formula & space group & case & functional & remark & result \\
\hline
PbGeSi & P$\bar{3}$m1, #164 & under biaxial strain of +1.2% in the (0001) plane & PBEsol & doubtful & energy relative to the unstrained structure 1.585 meV/atom \\
C8H6I4 & P-1 & at 3 GPa & HSE06+D3(BJ) & - & calculated minimum direct band gap 3.292 eV; directionally averaged hole effective mass (harmonic mean) 0.786 mₑ \\
Pb4SSeTe2 & Imma & +4.5% shear strain between [010] and [001] & HSE06 & - & calculated minimum direct band gap 0.753 eV \\
Mg$_{2}$AgF$_{5}$ & Cmcm, #63 & under biaxial strain of +1% in the (001) plane & HISS+SOC & - & calculated minimum direct band gap 5.262 eV; energy relative to the unstrained structure 1.038 meV/atom; mean in-plane normal stress in the tension-positive convention 1.317 GPa \\